Calculated properties

| formula | space group | functional | result |
|---|---|---|---|
| tetragonal Ru2NiScB | P4/mmm | r²SCAN | ρλ figure of merit along the worst transport axis 25.4 ×10⁻¹⁶ Ω m²; transport spin polarization Pt -1 % |
| monoclinic Cr5Te6Se2 | C2/m | r²SCAN | elastic stiffness C44 29.0 GPa; elastic stiffness C55 26.5 GPa; elastic stiffness C66 25.3 GPa; elastic stiffness C15 -0.7 GPa; elastic stiffness C25 -2.5 GPa; elastic stiffness C35 2.4 GPa |
| TlBiMnCl6 | P-31c | r2SCAN+U+rVV10 | magnetic moment 0.00 μB/atom |
| MnAlCr4S8 | F-43m | r²SCAN | ωp 2.01 eV; root-mean-square Fermi velocity 2.85 ×10⁵ m/s; bulk resistivity × electron mean free path 35.6 ×10⁻¹⁶ Ω m²; transport spin polarization Pt 80 % |